Simulation summary

Within r²SCAN, t-phase ZrO2 (P42/nmc) with 3.12% Zn (cation-site basis) and 1.56% compensating O vacancies (O-site basis) (coherent with the (111) plane of the polar phase at +2% biaxial strain, in its own most stable orientation, one SQS supercell (Zr31ZnO63)) (remark: the same calculation in r2SCAN+rVV10 missed its lab check; the tetragonal cell is distorted, and is tetragonal only on average) is found to have an energy relative to the polar Pca21 film of 0.6 meV per formula unit.